First-principles data

## indium monobismuthide (InBi) in F-43m, #216, (110) surface plane, 7.1 Å thick film
optB88-vdW results
remark: doubtful: it includes the strain energy of another functional's geometry
specific surface energy: 0.36 J m-2

## yttrium orthoniobate (YNbO4) in P2/c, #13, (001) surface plane, 5.3 Å thick film
DFT-PBE results
specific surface energy: 0.74 J m-2

## AlGa5P6(010) in Cm, #8, 5.8 Å thick film
revPBE+D3(BJ) results
remark: doubtful: it includes the strain energy of another functional's geometry
specific surface energy: 1.16 J m-2

## AuCuSn2(010) in Imm2, #44, 10.7 Å thick film
DFT-PBE results
specific surface energy: 0.90 J m-2

## WC-type niobium mononitride(11-20), 7.3 Å thick film
PET-MAD-S 1.6 (machine-learned potential) results
specific surface energy: 3.30 J m-2

## ferroelectric LN(11-20) in R3c, #161, 7.8 Å thick film
MACE-MPA-0+D3(BJ) (machine-learned potential) results
specific surface energy: 1.33 J m-2

## ThGe2 in I41/amd, (110) surface, 4.3 Å film
DFT-PBEsol results
specific surface energy: 1.10 J m-2

## ZnWO4 in P2/c, (001) surface, 7.5 Å film
SevenNet-l3i5 (machine-learned potential) results
specific surface energy: 1.01 J m-2

## Al6As2PSb3 in Cm, (010) surface, 18.7 Å film
MACE-MPA-0 (machine-learned potential) results
specific surface energy: 0.49 J m-2

## Li3AgCl3Br in I4mm, (100) surface, 7.8 Å film
MACE-MPA-0+D3(BJ) (machine-learned potential) results
specific surface energy: 0.34 J m-2

## Al5P3Sb2 in I-4m2, (100) surface, 4.1 Å film
DFT-PBEsol results
specific surface energy: 0.64 J m-2

## FeB-type titanium monosilicide(100) in Pnma, #62, 9.7 Å thick film
MACE-MPA-0 (machine-learned potential) results
specific surface energy: 2.29 J m-2

## lead zirconate titanate 50/50 (Pb2ZrTiO6) in Amm2, #38, (010) surface plane, 4.0 Å thick film
DFT (LDA) results
remark: doubtful: it includes the strain energy of another functional's geometry
specific surface energy: 1.27 J m-2

## trigonal dititanium carbide(11-20) in R-3m, #166, 4.6 Å thick film
PBE+rVV10L results
remark: doubtful: it includes the strain energy of another functional's geometry
specific surface energy: 3.15 J m-2

## rutile vanadium(IV) oxide(100) in P4_2/mnm, #136, 11.3 Å thick film
DFT (LDA) results
specific surface energy: 1.16 J m-2

## TaNb2N3(010) in Cm, #8, 7.3 Å thick film
PET-OMAD-S (machine-learned potential) results
specific surface energy: 2.93 J m-2

## Mg2CaSn2S5(100) in I4/mmm, #139, 4.0 Å thick film
PET-MAD-S 1.6 (machine-learned potential) results
specific surface energy: 0.35 J m-2

## lithium chloride (LiCl) in P6_3mc, #186, (10-10) surface plane, 10.2 Å thick film
DFT-PBE results
specific surface energy: 0.20 J m-2

## PdNiGe2 in Pmc21, (010) surface, 18.0 Å film
DFT-PBEsol results
specific surface energy: 1.69 J m-2

## CuGaS2 in P3m1, (11-20) surface, 5.6 Å film
DFT-PBEsol results
specific surface energy: 0.37 J m-2

## eta-TiNi3(0001), 6.2 Å thick film
DFT (r2SCAN) results
remark: doubtful: it includes the strain energy of another functional's geometry
specific surface energy: 2.42 J m-2

## TaSiC2(11-20) in R3m, #160, 4.8 Å thick film
MACE-MPA-0 (machine-learned potential) results
specific surface energy: 1.77 J m-2

## zinc-blende gallium(III) nitride(110) in F-43m, #216, 14.6 Å thick film
DFT-PBEsol results
specific surface energy: 1.94 J m-2

## MgNiTe4(001) in P2_1/c, #14, 13.4 Å thick film
PET-OMat-S (machine-learned potential) results
specific surface energy: 0.18 J m-2

## Au2Ag(11-20) in P-3m1, #164, 4.3 Å thick film
PET-MAD-S 1.6 (machine-learned potential) results
specific surface energy: 1.13 J m-2

## Sc3Al2N5(100) in C2/m, #12, 17.6 Å thick film
DFT-PBEsol results
specific surface energy: 3.10 J m-2

## CuPt-ordered In2AsSb(11-20), 9.1 Å thick film
DFT-PBE results
specific surface energy: 0.35 J m-2

## Ag3SnP7(010) in P2_1/m, #11, 11.0 Å thick film
r2SCAN+D3(BJ) results
remark: doubtful: it includes the strain energy of another functional's geometry
specific surface energy: 1.15 J m-2

## Zn5S2Se2Te(11-20) in R3m, #160, 4.0 Å thick film
MACE-MPA-0 (machine-learned potential) results
specific surface energy: 0.20 J m-2

## KZn2Ga2(100) in P4/nmm, #129, 6.7 Å thick film
SevenNet-l3i5 (machine-learned potential) results
specific surface energy: 0.35 J m-2

## Cd2SnO4 in Pbam, (010) surface, 14.9 Å film
MACE-MPA-0 (machine-learned potential) results
specific surface energy: 0.83 J m-2

## HfZr2Ti3N6(100) in C2/m, #12, 9.3 Å thick film
DFT-PBEsol results
specific surface energy: 2.67 J m-2